Computed values

At the HSE06 hybrid DFT level, orthorhombic Mg$_2$ZnS$_2$Se (Cmc2$_1$) shows a directionally averaged hole effective mass (harmonic mean) of 0.631 m_e, a polycrystalline shear modulus in the Voigt-Reuss-Hill approximation of 22.62 GPa, a Young's modulus (Voigt–Reuss–Hill average) of 60.31 GPa, a polycrystalline Poisson's ratio ν (Hill average) of 0.333, a longitudinal sound velocity v$_l$ (polycrystalline) of 5.392 km/s and a transverse elastic wave velocity in the polycrystal of 2.699 km/s.

According to r2SCAN meta-GGA, Sr2Ca4TeSeS4 (C2) has a directionally averaged hole effective mass (harmonic mean) of 0.512 m_e, a highest Γ-point phonon frequency of the simulation cell of 245.3 cm-1 and a mixing enthalpy with respect to C2 Sr$_2$Ca$_4$TeSe$_5$ and C2 Sr$_2$Ca$_4$TeS$_5$ of 3.767 meV atom⁻¹.

According to vdW-DF-cx, cubic InZnF$_3$ (Pm$\bar{3}$m) has a directionally averaged hole effective mass (harmonic mean) of 1.408 m_e, a polycrystalline shear modulus in the Voigt-Reuss-Hill approximation of 38.21 GPa, a Young's modulus (Voigt–Reuss–Hill average) of 101.2 GPa, an elastic tensor component C$_{11}$ of 151.3 GPa and an elastic tensor component C$_{12}$ of 68.21 GPa.

At the r2SCAN meta-GGA level, orthorhombic BaCaMgTe$_3$ (Cmcm) shows a directionally averaged hole effective mass (harmonic mean) of 0.499 m_e.